Computed values

| crystal | space group | theory | computed least direct gap [eV] | computed band gap with spin-orbit coupling [eV] |
|---|---|---|---|---|
| C8H10F3N3O3 | P-1 | HSE06 | 4.47 | 4.46 |